Simulation summary

When Cl₃W (P6₃/mcm, hexagonal) is calculated with r2SCAN+U+rVV10, the shear modulus of elasticity is 6 GPa and the modulus of elasticity is 15 GPa.
We ran r2SCAN meta-GGA on Au₂SnTh (Fm-3m, cubic) and found that its shear modulus of elasticity is 17 GPa and its modulus of elasticity is 48 GPa.
We ran r2SCAN meta-GGA on B₂O₄Sr (Pbcn, orthorhombic) and found that its shear modulus of elasticity is 39 GPa and its modulus of elasticity is 100 GPa.
When AgHfO₆SrTa (P2₁, monoclinic) is calculated with r2SCAN meta-GGA, the shear modulus of elasticity is 81 GPa and the modulus of elasticity is 209 GPa.
We ran r2SCAN meta-GGA on AgBaMg₄ (Pmma, orthorhombic) and found that its shear modulus of elasticity is 14 GPa and its modulus of elasticity is 37 GPa.
When BrIn (Cmcm, orthorhombic) is calculated with r2SCAN meta-GGA, the shear modulus of elasticity is 8 GPa and the modulus of elasticity is 21 GPa.
When AuCoO₂ (R-3m, rhombohedral) is calculated with r2SCAN+U, the shear modulus of elasticity is 77 GPa and the modulus of elasticity is 205 GPa.
We ran r2SCAN meta-GGA on Sc₇Se₆Te₈Y₆ (R-3, rhombohedral) and found that its shear modulus of elasticity is 33 GPa and its modulus of elasticity is 86 GPa.
When Zn2AsI (Pna21) is calculated with r2SCAN meta-GGA, the shear modulus of elasticity is 18 GPa and the modulus of elasticity is 47 GPa.
When AsHgKNaSbSr (Pmc2₁, orthorhombic) is calculated with r2SCAN+rVV10, the shear modulus of elasticity is 21 GPa and the modulus of elasticity is 50 GPa.
We ran r2SCAN+U on TbBiV2W2O12 (P21) and found that its shear modulus of elasticity is 66 GPa and its modulus of elasticity is 173 GPa.
We ran GGA-PBEsol on V3NiB5 (Cmcm) and found that its shear modulus of elasticity is 220 GPa and its modulus of elasticity is 527 GPa.
We ran r2SCAN+U on LaMoO₃ (Cmcm, orthorhombic) and found that its shear modulus of elasticity is 73 GPa and its modulus of elasticity is 191 GPa.
When MoNb₂S₂Ta (P4mm, tetragonal) is calculated with GGA-PBEsol, the shear modulus of elasticity is 84 GPa and the modulus of elasticity is 203 GPa.
When post-perovskite CaIrO₃ is calculated with r2SCAN meta-GGA, the shear modulus of elasticity is 83 GPa and the modulus of elasticity is 215 GPa.
We ran r2SCAN meta-GGA on La₃ORh (Pnma, orthorhombic) and found that its shear modulus of elasticity is 21 GPa and its modulus of elasticity is 57 GPa.
We ran r2SCAN meta-GGA on KLuO₂ (R-3m, rhombohedral) and found that its shear modulus of elasticity is 61 GPa and its modulus of elasticity is 151 GPa.
We ran r2SCAN+rVV10 on Li2Ga3AsTe4 (Cmc21) and found that its shear modulus of elasticity is 16 GPa and its modulus of elasticity is 41 GPa.
We ran r2SCAN+rVV10 on S₂Sc₂Te (Immm, orthorhombic) and found that its shear modulus of elasticity is 34 GPa and its modulus of elasticity is 85 GPa.
When Al₆LiTi (Fm-3m, cubic) is calculated with r2SCAN meta-GGA, the shear modulus of elasticity is 63 GPa and the modulus of elasticity is 156 GPa.
When AgCa₂I₅ (C2/m, monoclinic) is calculated with r2SCAN meta-GGA, the shear modulus of elasticity is 5 GPa and the modulus of elasticity is 14 GPa.
We ran GGA-PBEsol on Pt₃Ti₅ (P6₃/mcm, hexagonal) and found that its shear modulus of elasticity is 62 GPa and its modulus of elasticity is 166 GPa.
We ran r2SCAN+rVV10 on HfO₈TiZr₂ (P2₁, monoclinic) and found that its shear modulus of elasticity is 90 GPa and its modulus of elasticity is 229 GPa.
When AlSb₂Ta₅ (I4/mcm, tetragonal) is calculated with GGA-PBEsol, the shear modulus of elasticity is 100 GPa and the modulus of elasticity is 255 GPa.